Computed values

When orthorhombic NbAuLi (Cmme) is calculated with PBEsol+DMFT, the calculated band-gap energy is 0.00 eV.